First-principles data

compound & symmetry & system & measured & functional & remark & result \\
\hline
GeInScSe4 & I-4m2, #119 & - & - & PBEsol & - & volume 23.5 Å3/atom \\
La4N3P & Pm-3m, #221 & - & - & PET-OMAD-S (machine-learned potential) & - & isotropic shear modulus μ (Hill approximation) 47.79 GPa; Young's modulus E in the Hill approximation 128.8 GPa; maximum zone-centre phonon frequency ω_max of the modelled cell 277.1 cm-1; Poisson's ratio νH in the Hill approximation 0.348; longitudinal acoustic velocity (polycrystalline average) 5.711 km s⁻¹; transverse elastic wave velocity in the polycrystal 2.758 km s⁻¹ \\
Cu2Sb-type AsFe2 (1 0 0) & - & film 7.3 angstroms in thickness & - & r2SCAN & - & E_vac − EF 4.65 eV \\
delta-GaSe & P63mc & - & GaSe (phase not stated): formation enthalpy = -145 kJ/mol (single crystal, 298.15 K, combustion and synthesis calorimetry) & PBE+D4 & - & formation energy per atom -0.55 eV atom⁻¹ \\
GeIn2Te4 & R-3m, #166 & - & - & optB88-vdW & - & computed bandgap 0.00 eV \\
Cd3HgSeTe3 (11-20) & R3m, #160 & film 11.3 angstroms in thickness & - & PBEsol & - & surface energy γ 0.23 J m-2 \\
SSe3Tl3V & R3m, #160 & - & - & MACE-MPA-0 (machine-learned potential) & - & formation energy per atom -0.57 eV atom⁻¹ \\
ReW2MoTe8 & Pm & - & - & PBE+D3(BJ) & doubtful: the cell and its end members may not have kept one structure & energy relative to the composition-weighted average of W3MoTe8 and Re3MoTe8 in their Pm forms -1.135 meV/atom \\
AlNbNi2 & Fm-3m, #225 & - & - & PET-OMat-S (machine-learned potential) & - & volume 13.4 Å3/atom \\
ilmenite-type GeMgO3 & - & - & GeMgO3 (phase not stated): formation enthalpy = -1208.3 kJ/mol (298 K) & PBE+D3 & doubtful: it includes the strain energy of another functional's geometry & formation energy per atom -2.20 eV atom⁻¹ \\
C2NbTi & R-3m, #166 & - & - & PBEsol & - & N(E) within ~0.2 eV of EF 0.312 states/eV per atom; average band velocity magnitude at EF 6.248 10⁵ m/s \\
Al4Ti & R-3m, #166 & - & - & PBE & - & unit cell dimension a 2.939 Å; length of lattice vector c 33.55 Å; volumetric mass density 3.092 g cm⁻³; nearest-neighbor distance averaged over all atoms 2.794 Å; closest atom–atom distance 2.781 Å \\
C2FTi3 & P-4m2, #115 & N on the C site, 25% N doping & - & BLYP & - & N(E) within ~0.4 eV of EF 0.747 states/eV per atom \\
ZrTiN & Pmn21 & (100) surface, 6.4 Å film & - & PBE & - & N(E) within ~0.2 eV of EF 1.031 states/eV per atom \\
Hf2TiN3 & C2/m & - & - & r2SCAN & - & N(E) within ~0.4 eV of EF 0.334 states/eV per atom \\
orthorhombic GeN2Zn (1 0 0) & - & film 13.6 angstroms in thickness & - & PET-OMAD-S (machine-learned potential) & - & surface energy γ 1.69 J m-2 \\